{"formula": "bare (0001) face of ruthenium", "case": "reaction HfCp2Cl2 → Hf(C5H5)2Cl* + Cl* (HfCp2Cl2 = dichlorobis(cyclopentadienyl)hafnium) at a full inhibitor layer of acetylacetone (enol) (bound by Hacac → C5H7O2* + ½ H2; 2.5 per nm²), 1.57 nm² periodic slab, gas held at 10 Pa", "xc": "transition-state theory on rev-vdW-DF2//r2SCAN+rVV10", "remark": "not checked against measurements; from a constrained structure, not a true saddle; the inhibitors move aside, over an unknown barrier; the top may be a constrained point on the way into the layer; with estimated vibrations", "log10 k_fwd (k_fwd in s⁻¹, adsorbed reactant) at 250 °C": 3.8}
{"formula": "(110)-oriented tungsten with 1.2 × 10¹⁴ oxygen atoms/cm² added to its bare surface", "case": "recoil ejection of O from the surface, outermost surface O, 3-fold coordinated to W, one run after a 7.635 eV kick straight out along the normal, lateral cell area 0.85 nm², 0 K", "xc": "r2SCAN molecular dynamics", "atomic-sphere magnetic moment of the O at t = 5.82 fs [μ_B]": 0.00, "atomic-sphere magnetic moment of the O at t = 12.95 fs [μ_B]": 0.00, "atomic-sphere magnetic moment of the O at t = 23.22 fs [μ_B]": 1.05, "atomic-sphere magnetic moment of the O at t = 34.91 fs [μ_B]": 1.25, "atomic-sphere magnetic moment of the O at t = 52.47 fs [μ_B]": 1.37}
{"formula": "NH2- and NH-covered beta-phase Si3N4(0001) (6.0 and 6.0 per nm², respectively)", "case": "O atom (bonded to C; accepting an H bond from N, accepting an H bond from O) of intact adsorbed hexafluoroacetylacetone (enol), areal coverage of 0.67 per square nanometer", "xc": "r2SCAN on r2SCAN+rVV10 geometries", "remark": "at best metastable, as a reacted form is lower", "Bader charge on O in the ground state [e]": -1.21, "QTAIM charge of O in the presence of the core hole, including the hole's charge [e]": -0.70, "Bader electrons gained by the adsorbate upon core-hole creation (overestimates the charge transfer)": 0.16}
{"formula": "non-crystalline InGaZnO4", "case": "O atom (bonded to 2 In and 1 Ga; 3.93 Å from the defect) at an O vacancy holding two H (charge 0; as two H on metals; the missing O was bonded to 1 Ga and 2 Zn; nearest metals Zn at 1.5 Å, Zn at 2.7 Å, Zn at 2.8 Å, Zn at 3.5 Å and Ga at 3.5 Å)", "xc": "LAK on r2SCAN geometries", "remark": "such values missed their lab check; a learned potential made the glass; the structure isn't a minimum in HSE06; includes a lasting rearrangement of the glass", "oxygen-17 quadrupolar coupling C_Q [MHz]": 4.99}
{"formula": "Cl_ad on the Si-terminated tetragonal MoSi2(112) slab already carrying Si adatoms at an areal density of 16.9 nm⁻²", "case": "in-plane cell area 1.24 nm²", "xc": "rev-vdW-DF2", "remark": "this method missed its lab check on clean surfaces; the surface itself rearranges; the layer rearranges into a lower form than its reference; the layer has a lower arrangement that the search missed", "adsorption energy (negative values indicate binding) [eV]": -3.87, "change in adsorption energy relative to the clean surface (positive = weaker binding) [eV]": -0.10}
{"formula": "thermal ALD of RuAl on Al-terminated RuAl(100) from Ru(dmbd)(CO)3, then Al(CH3CH(CH2)CH3)3", "case": "doses: 10 Pa for 2 s then 100 Pa for 10 s, with 5 s purges, dmbd: 2,3-dimethylbutadiene", "xc": "a mean-field microkinetic model on rev-vdW-DF2 (worse than guessing on published processes)", "remark": "this model missed its lab check; growth from the precursor alone may be false; the model has no sink for the precursor's carbon, so any that stays limits growth; unlimited, CVD-like growth from an endless supply of gas, off the film's composition, with solid C favoured; the co-reactant alone keeps depositing its own metal", "net Al deposition per ALD cycle at 400 °C [atoms/nm²]": 1.1e+06, "net Ru deposition per ALD cycle at 400 °C [atoms/nm²]": 0.16}
{"formula": "t-HfO2:Mg (P42/nmc) with 3.12% Mg on the cation sublattice and 1.56% charge-compensating V_O on the O sublattice", "case": "coherent with the (111) plane of the polar phase at -2% biaxial strain, in its own most stable orientation, one SQS supercell (Hf31MgO63)", "xc": "DFT-PBEsol", "remark": "the same calculation in r2SCAN+rVV10 missed its lab check; the tetragonal cell is distorted, and is tetragonal only on average", "relative energy with respect to the ferroelectric Pca2_1 film [meV per formula unit]": 33.7}
{"formula": "CH3NC(CH3)NCH2 adsorbed on Ru/Si-terminated CsCl-type RuSi(110)", "xc": "optB88-vdW//rev-vdW-DF2", "remark": "the same calculation in rev-vdW-DF2 missed its lab check on binding energies", "ΔG_ads (harmonic approximation, 200 °C, 10 Pa) [eV]": -0.90, "ΔG_ads (harmonic approximation, 300 °C, 10 Pa) [eV]": -0.59, "ΔG_ads (harmonic approximation, 400 °C, 10 Pa) [eV]": -0.28}
{"formula": "a free-standing (001) film of 3 cation layers cut from polar orthorhombic (Pca21) Hf0.5Zr0.5O2", "case": "polar axis c, Hf and Zr in alternate planes, with 1 × (OH⁻ added on the positive face and H⁺ added on the negative face) per 26 Å² cell", "xc": "r2SCAN+rVV10", "remark": "not checked against measurements", "Δd_1,2/d_bulk (cation layers counted from the positive-polarization face) [%]": -3.3, "Δd_2,3/d_bulk (cation layers counted from the positive-polarization face) [%]": -2.1}
{"formula": "an α-In2Se3-type monolayer of In2S3", "case": "at +4% biaxial strain, in a form with sixfold metals and the middle anion centred (AbCaB), on the polar form's lattice", "xc": "DFT (r2SCAN)", "remark": "not checked against measurements", "ΔE_tot w.r.t. the polar polymorph [meV per 5-atom cell]": 255.50}
{"formula": "corundum-type gallium oxide", "case": "zinc substituting for gallium (Zn_Ga)", "xc": "DFT (r2SCAN)", "zinc Bader net charge at a total defect charge of +1 [e]": 1.52, "zinc Bader net charge at a total defect charge of -1 [e]": 1.37}
{"formula": "the gas-phase silylation Mo((CH3)3CN)2(N(CH3)2)2 + SiH4 → Mo((CH3)3CN)2(N(CH3)2)(SiH3) + HN(CH3)2", "xc": "ωB97X-D3(BJ)", "entropy of reaction at 298 K and 1 bar [J/(mol K)]": 29.7, "ZPE correction to ΔH_rxn [kJ mol⁻¹]": 13.1}
{"formula": "H-terminated Si(111) with one H per top-layer Si atom", "case": "etch step (*Si)3SiH + NH3(g) → (*Si)2SiH(NH2) + *SiH (NH3 breaking the Si-Si back bond), surface area of 1.15 nm² per cell", "xc": "RPBE//r2SCAN+rVV10", "remark": "r2SCAN+rVV10 missed its lab check on barriers", "energy barrier from the adsorbed state [eV]": 2.07, "transition state energy with respect to the separated reactants [eV]": 2.16, "backward reaction barrier [eV]": 0.95, "effective activation energy E_a,eff (largest uphill climb from any state to a later one) [eV]": 2.16}
{"formula": "dried amorphous SiO2, with strained, exposed Si and 1.4 free OH per nm²", "case": "O atom (in C5H9O2; bonded to C; accepting an H bond from O) of reacted tBuCOOH (split into C5H9O2 (on Si) and H (on O)), coverage 0.69 per nm²", "xc": "r2SCAN ΔSCF on r2SCAN+rVV10 geometries", "remark": "not checked against measurements; one small patch, and a learned potential made the glass; the surface is metastable, as it has a lower form; other products may be lower", "core-level O 1s binding-energy shift (relative to O bonded to C in gaseous tBuCOOH) [eV]": 0.19, "initial-state part of the O 1s shift (relative to O bonded to C in gaseous tBuCOOH) [eV]": 1.14, "final-state (screening) part of the O 1s shift (relative to O bonded to C in gaseous tBuCOOH) [eV]": -0.95}
{"formula": "gaseous Et2S2", "case": "name: diethyl disulfide", "xc": "binary-encounter-Bethe (BEB) theory on Hartree-Fock orbitals with an ωB97M-V threshold", "remark": "not checked against measurements", "Maxwell-averaged electron ionisation rate coefficient ⟨σv⟩ at T_e = 2 eV [m³/s]": 6.3e-16, "Maxwell-averaged electron ionisation rate coefficient ⟨σv⟩ at T_e = 3 eV [m³/s]": 4.5e-15, "Maxwell-averaged electron ionisation rate coefficient ⟨σv⟩ at T_e = 5 eV [m³/s]": 2.7e-14, "Maxwell-averaged electron ionisation rate coefficient ⟨σv⟩ at T_e = 10 eV [m³/s]": 1.3e-13}
{"formula": "(001)Si/HfSiO4 structure", "case": "O atom (bonded to 3 Hf at 2.05 to 2.22 Å; 7.6 Å into the amorphous HfSiO4 from the interface) in a stack", "xc": "r2SCAN ΔSCF on HSE06 geometries", "remark": "atoms' shifts narrowly missed their lab check; one small model of the interface", "ΔBE(O 1s) vs. the amorphous HfSiO4 interior mean [eV]": -0.53}